First-principles data

When Zn3P2O8 in C2/c, No. 15 (uniaxial [001] strain of +1.2%) is calculated with GGA-PBE, the effective mass of electrons is 0.44 m_e. We ran LDA on YScSi2O7 in C2, No. 5 (+3.6% biaxial strain parallel to (001)) (remark: doubtful) and found that its effective mass of electrons is 1.04 m_e.